With r²SCAN, we obtain for a (120) slab of Ca5In2Sb6 (Pbam, orthorhombic) a specific surface energy of 0.67 J/m².
Calculations on a (201) slab of Ca8Mg8(AsO4)7(SeO4)F8 (C2, monoclinic) with r²SCAN (remark: perhaps lowered by a distortion) yield a specific surface energy of 0.73 J/m².
Calculations on a (100) slab of Ti3InB (Pm-3m, cubic) with r²SCAN yield an Ead (intact NH3, r2SCAN) of -1.11 eV.
Calculations on a (11-1) slab of LaAsO3 (P2_1/m, monoclinic) with G0W0@r2SCAN, with the vacuum from r2SCAN yield an electron affinity χ of the lowest-energy surface from G_0W_0 of 1.79 eV and an E_vac − E_VBM (G0W0, lowest-energy surface) of 6.66 eV.
Calculations on a (11-23) slab of KZnP (P6_3/mmc, hexagonal) with r²SCAN yield a specific surface energy of 0.55 J/m².
With G0W0@r2SCAN, we obtain for BaCdPF (P4/nmm, tetragonal) a calculated Eg (G0W0) of 2.12 eV.
Calculations on the (001) surface of CuScSe2 (C2/m) with r2SCAN+rVV10 yield an IP of 4.85 eV.
Calculations on a (110) slab of Cr3GaN (P-4m2, tetragonal) with r²SCAN yield a work function φ of 4.17 eV.